In (indium metal) in R-3m, rhombohedral, (10-11) surface plane, 5.8-Å-thick slab by PW91 (remark: doubtful: it includes the strain energy of another functional's geometry) -> γ_surf 0.3 J m⁻² [observed: In (I4/mmm): mean surface energy = 0.63 J/m² (generally measured just below melting point)]
(11-20) Zn2MgO3 surface in P3m1, trigonal, 8.1-Å-thick slab by PBEsol -> E_vac − E_CBM 4.0 eV
(11-20) AlIn2P2As surface in P3m1, trigonal, 6.1-Å-thick slab by RPBE -> VBM depth below vacuum 5.1 eV
Al2GeSiO7 in Cm, Sb substituting for Si, 1 in 4 by HSE06@PBE -> computed max. energy gap near E_F 2.338 eV, computed energy gap between occupied and unoccupied states 1.725 eV, total magnetization of the cell 1 μ_B, maximum site-projected spin moment 0.190 μ_B
(010) Cd2MgSeTe2 surface in Cm, monoclinic, 6.7-Å-thick slab by r2SCAN -> γ_surf 0.4 J m⁻²
NiRuSi2 in Pmn2_1, orthorhombic, Al_Si center (site 2 of 2), with 12.5% aluminum by PBE -> unit cell dimension a 3.043 Å, cell length b 5.532 Å, c-axis length 6.241 Å, mean distance between the dopant and its 8 nearest neighbours 2.525 Å, volumetric strain based on volume per atom 1.018 %
ordered W0.5Mo0.5N in P3m1, trigonal by PET-MAD-S 1.6 (machine-learned potential) -> c44 42.61 GPa
Sb3N5 in Cmcm, orthorhombic by PBEsol (remark: doubtful) -> formation energy 0.5 eV per atom